Calculated properties

Compound & Symmetry & System & Method & Remark & Result \\
\hline
*CH$_{3}$F → *CH$_{3}$ + *F over Mo(110) & - & - & harmonic transition-state theory on optB88-vdW//rev-vdW-DF2 & the same calculation in rev-vdW-DF2 missed its lab check on barriers & log10 of the forward rate constant in s⁻¹ at 200 °C 7.1; log10 of the forward rate constant in s⁻¹ at 300 °C 8.1; log10 of the forward rate constant in s⁻¹ at 400 °C 8.9; common logarithm of the rate constant of the back reaction in s⁻¹ per site, at 300 °C and unit coverages -10.8; log10 of the reactive sticking coefficient at 300 °C -3.5 \\
amorphous InGaZnO4 of low density (5.24 g/cm³) & - & O atom (bonded to 1 In and 2 Ga; 3.33 Å from the defect) at interstitial H (charge +1; as a hydroxyl; nearest metals Ga at 2.5 Å, Zn at 2.5 Å, Zn at 2.9 Å, In at 3.1 Å and In at 3.4 Å) & HSE06 on r2SCAN geometries & such values missed their lab check; a learned potential made the glass & ¹⁷O quadrupolar coupling constant C_Q 5.27 MHz \\
SiC & P63mc & interstitial Cu at the stacking fault (4,1) on (0001), 4H polytype, Zhdanov numbers counted towards the Si face, charge +1, relative to its lowest site in the bulk on the polar fault's lower-energy side & HSE06 on r2SCAN geometries (VASP) & not checked against measurements; uncertain by about 0.005 eV from the potential step across the fault & relative energy of the site coordinated by 4 C, 1.0 Å from the fault centre towards the anion-terminated face 0.057 eV; relative energy of the site coordinated by 4 C, 3.5 Å from the fault centre towards the anion-terminated face 0.008 eV \\
aqueous reaction of HF$_{2}$⁻ and NH$_{4}$⁺ with Si(OH)$_{3}$-N(SiH$_{3}$)$_{2}$ (a model cluster for Si3N4) that breaks the Si–N bond & - & reactants plus 3 explicit H2O, preformed etchant complex conc. 1 M, associative mechanism & ωB97M-V/C-PCM//B3LYP-D4 & this method missed its lab check; ωB97M-V's Si-N barriers are far below those from measured etch rates & activation free energy at 25 °C (largest rise from the reactants or any earlier minimum) 65.6 kJ mol⁻¹; log₁₀(k$_{TST}$/s⁻¹) per bond (25 °C, [preassociated etchant] = 1 M) 1.3 \\
gas-phase dissociative electron attachment e⁻ + Ga(NHMe) → Ga + NHMe⁻ & - & - & ωB97M-V//ωB97X-D3(BJ) & not checked against measurements & E$_{th}$ (thermochemical, 0 K) 2.92 eV \\
beta-silicon nitride & - & nitrogen vacancy next to silicon-site phosphorus (V$_{N}$–P$_{Si}$), charge -1, spin 1/2, on the N site with 3 Si at a mean 1.74 Å, about C1 symmetry, nucleus: Si with 3 N at 1.80 to 1.81 Å, 2.69 Å from the atom with the most spin & DD-PBE0 on HSE06 geometries & this charge is never the stable one; the isotropic part lacks core polarization & ²⁹Si isotropic hyperfine coupling constant -425 MHz; anisotropic part b of the silicon-29 hyperfine interaction (where A∥ = a + 2b) -20.7 MHz \\
alpha-quartz SiO2 & P3221 & Ge on Si's site next to interstitial O, charge +2, spin 1, about C1 symmetry, nucleus: O with 1 Si at 1.64 Å and 1 Ge at 1.72 Å, 2.61 Å from the atom with the most spin & PBEsol on HSE06 geometries & - & ¹⁷O hyperfine coupling (A$_{xx}$ + A$_{yy}$ + A$_{zz}$)/3 -3.51 MHz; uniaxial hyperfine constant b of the oxygen-17 nucleus (A∥ = a + 2b) -2.75 MHz; ¹⁷O NQCC -6.18 MHz; spin-up minus spin-down electron count in the atom's Voronoi cell 0.031 electrons \\
amorphous In-Zn oxide (In:Zn = 1:1) & - & O atom (bonded to 4 In at 2.10 to 2.18 Å), defect-free, quenched sample 2 & r2SCAN & such values missed their lab check; a learned potential made the glass; the sign means little, as η is near 1 & ¹⁷O quadrupolar coupling constant C_Q 1.49 MHz; η$_{Q}$ 0.91 \\
H-covered Si(001)-2×1 & - & reaction H* + H* → H2(g) (recombinative desorption; both atoms leave one Ge atom) with both atoms from the first of two neighbouring top atoms that aren't dimerised (GeH-H and GeH-H), 2.36 nm² cell & transition-state theory on RPBE//r2SCAN+rVV10 & r2SCAN+rVV10 missed its lab check on barriers & base-10 logarithm of the barrier-crossing rate constant in s⁻¹ at 400 °C 2.2; base-10 logarithm of the barrier-crossing rate constant in s⁻¹ at 600 °C 4.9; base-10 logarithm of the barrier-crossing rate constant in s⁻¹ at 800 °C 6.5; base-10 logarithm of the barrier-crossing rate constant in s⁻¹ at 1000 °C 7.7 \\
bare Ru(0001) & - & ordered monolayer of the thiol C6H6S (R-SH → RS* + ½ H2, R = phenyl), 3.97 molecules per nm², 2 per cell & r2SCAN+rVV10 on rev-vdW-DF2 geometries & not checked against measurements & grafting energy per molecule from the vapour onto the ungrafted surface (favourable when negative) -2.65 eV; work function of the bare surface 5.18 eV \\
CuZr$_{2}$Ge$_{4}$ & Cmcm, #63 & at the r2SCAN equilibrium geometry, lattice constants ordered c < a < b & HSE06 + Boltzmann transport with a constant mean free path & not checked against measurements & [ρ(B) − ρ(0)]/ρ(0) (orbital, B ⊥ J, mean of three axes, Bλ = 100 T nm) 3.4 %; [ρ(B) − ρ(0)]/ρ(0) (orbital, B ⊥ J, mean of three axes, Bλ = 1000 T nm) 75 %; longitudinal Lorentz-force magnetoresistance Δρ/ρ$_{0}$ (three-axis mean, B × mean free path = 100 T nm) 1.7 %; longitudinal Lorentz-force magnetoresistance Δρ/ρ$_{0}$ (three-axis mean, B × mean free path = 1000 T nm) 21 % \\
2H-WS2 & P63/mmc & Br on S's site & DD-RSH-CAM & this method missed its lab check & maximum stable charge state 1 e; lowest stable defect charge state 0.00 e \\
amorphous In-Ga oxide (In:Ga = 1:2) & - & Ga atom (bonded to 5 O; 3.70 Å from the defect) at an O vacancy (charge 0; the missing O was bonded to 2 In and 2 Ga; nearest metals Ga at 1.5 Å, In at 1.9 Å, In at 2.3 Å, Ga at 2.5 Å and Ga at 3.4 Å) & r2SCAN & not checked against measurements; a learned potential made the glass; with the core hole its sign may differ & Ga 1s BE shift (initial state only) vs. mean Ga BE of the defect-free film -0.23 eV; initial-state ΔBE(Ga 1s) vs. the same atom without the defect 0.17 eV \\
the gas-phase reaction PbCl → Pb + Cl & - & - & ωB97M(2)//PBE0-D3(BJ) & spin-orbit coupling is treated only roughly & enthalpy of bond dissociation at 298 K 304.8 kJ mol⁻¹ \\
cubic diamond (carbon) & - & magnesium substitutional (Mg$_{C}$), charge 0, spin 1, about C3v symmetry, nucleus: Mg with 12 C at 1.83 to 2.56 Å, part of the defect, 1.86 Å from the atom with the most spin & r2SCAN on HSE06 geometries & the isotropic part lacks core polarization & A$_{iso}$(²⁵Mg) 7.68 MHz; anisotropic ²⁵Mg hyperfine coupling constant b (A∥ = a + 2b) 3.49 MHz \\
aluminum antimonide & F-43m, #216 & carbon in an interstitial position (C$_{i}$) & HSE06 & - & distance between C and its nearest neighbor Al in the +1 charge state 1.95 Å; distance between C and its nearest neighbor Al in the 0 charge state 1.93 Å; distance between C and its nearest neighbor Al in the -1 charge state 1.95 Å; distance between C and its nearest neighbor Al in the -2 charge state 1.91 Å \\
second transition state in the aqueous oxidation of the Ge-H bond of Ge(OH)3-H by peracetic acid & - & 3 further explicit waters, etchant at 1 mol/L, multistep oxidation; at this point: H-O forms, Ge-H breaks and O-O breaks & ωB97M-V/SMD//B3LYP-D4 & probably too high, as this functional overestimates saddles with a long O-O bond & Wiberg bond order between the central Ge and the leaving H 0.55; IAO charge on the central Ge atom 1.55 e; IAO partial charge of the leaving hydrogen atom -0.02 e \\
amorphous In2O3 & - & O atom (neighbours In at 2.06 Å (which has 5 O), In at 2.07 Å (6 O), In at 2.12 Å (6 O)), defect-free, quenched sample 4 & LAK ΔSCF on r2SCAN geometries & not checked against measurements; a learned potential made the glass & ΔE$_{B}$(O 1s) with respect to the pristine-film O average -0.46 eV \\
sphalerite-structure Zn$_{0.67}$Mg$_{0.33}$O:Be (16.7 at.% of cations) & - & σ = 0, single SQS configuration, Zn$_{24}$Mg$_{16}$Be$_{8}$O$_{48}$ & LDA & not checked against measurements & energy above the wurtzite phase 21.3 meV per formula unit \\
wurtzite gallium nitride & P6$_{3}$mc, #186 & antisite gallium on the nitrogen sublattice (Ga$_{N}$), charge +1, spin 3/2, about C3v symmetry, nucleus: Ga with 4 N at 1.92 to 1.96 Å, 4.94 Å from the atom with the most spin, mean of 3 alike & r2SCAN on HSE06 geometries & the isotropic part lacks core polarization; in a test radical the isotropic part was over 25% off the all-electron value & ⁶⁹Ga isotropic hyperfine coupling 8.40 MHz; ⁶⁹Ga anisotropic hyperfine parameter b (A∥ = a + 2b) 1.51 MHz \\
product complex that precedes separation into Si(CH$_{3}$)$_{3}$(OCH$_{2}$) and Si(OH)(OSiH$_{3}$)$_{3}$ in the vapor-phase Si(CH$_{3}$)$_{3}$(OCH$_{3}$) + Si(O)(OSiH$_{3}$)$_{3}$ reaction & - & doublet; second reactant: a molecular model of a non-bridging oxygen, which is an Si-O radical; surface modeled: silica & r2SCAN-D4//ωB97X-D3(BJ) & not checked against measurements & ΔH(298 K) relative to separated reactants -147.0 kJ mol⁻¹ \\
wurtzite AlN doped with 27.1% Sc on the cation sites & - & zero stress, single Al$_{35}$Sc$_{13}$N$_{48}$ SQS, homogeneous polarization switching via the nonpolar h-BN-like phase & r2SCAN & - & spontaneous polarization P$_{s}$ (half the switched charge along c) 116.5 μC/cm² \\
polar o-Hf$_{0.5}$Zr$_{0.5}$O$_{2}$ with 6.25% of the cations replaced by Ba and 3.12% of the O sites left vacant as compensation & - & (111) thin film under +2% biaxial strain, one quasirandom Hf$_{15}$Zr$_{15}$Ba$_{2}$O$_{62}$ supercell & r2SCAN+rVV10 & the polar phase is strongly distorted & mean atomic charge of Ba from Bader analysis 1.54 e; mean atomic charge of Hf from Bader analysis 2.72 e; mean atomic charge of Zr from Bader analysis 2.68 e; mean atomic charge of O from Bader analysis -1.36 e \\
hydroxylated m-ZrO$_{2}$(-111) with 4.5 bridging OH/nm² & - & tetrakis(dimethylamido)zirconium adsorbed on a full inhibitor layer of bis(dimethylamino)dimethylsilane (bound by SiMe2(NMe2)2 + H* → SiC4H12N* + C2H7N; 2.3 per nm²), 1.33 nm² periodic slab model & optB88-vdW//r2SCAN+rVV10 & not checked against measurements; the reference layer relaxed to a lower form & molecular ΔE$_{ads}$ (negative for binding) -0.82 eV \\
gaseous GaMe2F⁺ & - & doublet, cation of: fluorodimethylgallium & ωB97X-D3(BJ) & - & Hirshfeld charge q(Ga) 0.80 e; least positive Hirshfeld charge on one methyl ligand 0.12 e; most positive Hirshfeld partial charge among the CH3 ligands 0.31 e; Hirshfeld charge q(F) -0.23 e; spin population (Hirshfeld) of the gallium atom 0.14; lowest methyl ligand spin population (Hirshfeld) 0.14 \\
HI adsorbed on amorphous HfO2 with 6.7 OH per nm² & - & coverage 0.84 per nm², intact & RPBE-D3//r2SCAN+rVV10 & not checked against measurements; one small patch, and a learned potential made the glass; at best metastable, as a reacted form is lower in r2SCAN+rVV10 & E$_{slab}$+ads − E$_{slab}$ − E$_{ads}$,free -0.49 eV \\
F loss from BFCl$_{2}$⁺ to give BCl$_{2}$⁺ in the gas phase & - & - & ωB97M-V//ωB97X-D3(BJ) & not checked against measurements & fragmentation energy at 0 K 2.65 eV \\
gallium oxide & C2/m, #12 & β-Ga2O3 type, a > c > b, monoclinic angle 104°, pure shear stress on the (100) plane in the [00-1] direction & r2SCAN & - & length of the most stretched Ga–O bond at 0% shear strain 2.016 Å; length of the most stretched Ga–O bond at 1.4% shear strain 2.016 Å; length of the most stretched Ga–O bond at 3.5% shear strain 2.016 Å; length of the most stretched Ga–O bond at 7% shear strain 2.023 Å; length of the most stretched Ga–O bond at 10.5% shear strain 2.038 Å; length of the most stretched Ga–O bond at 14% shear strain 2.063 Å \\
polar Pca2_1 Hf$_{0.5}$Zr$_{0.5}$O$_{2}$(111) slab between the (0001) faces of two ruthenium electrodes shorted together & - & 6 cation planes thick, ordered alloy, hcp Ru strained to fit the film, abrupt single-domain model, polarization counted from cubic fluorite, with 1/2 H added for each outermost cation at its top interface, at the bottom electrode & RPBE on r2SCAN+rVV10 geometries & the same calculation in r2SCAN+rVV10 missed its lab check; includes any change in the interface's bonding & change in electron barrier height on polarisation reversal (pointing away from the electrode minus towards it) -0.17 eV \\
fcc Ir(111) under a graphene monolayer & - & in-plane cell area 102 Å² & r2SCAN & not checked against measurements & fraction of reflected electrons with conserved in-plane wavevector 0.99; fraction of electrons reflected into a different band 0.38 \\
gas-phase dissociative ionization e⁻ + LaHEt2 → LaEt2⁺ + H + 2 e⁻ & - & - & CCSD(T)//ωB97X-D3(BJ) & not checked against measurements & E$_{th}$ (thermochemical, 0 K) 7.63 eV \\
YAG (YAG) & - & magnesium in an interstitial position (Mg$_{i}$) & r2SCAN & a lower state may be missing & number of unpaired electrons per defect of charge +2 0.0; number of unpaired electrons per defect of charge +1 1 \\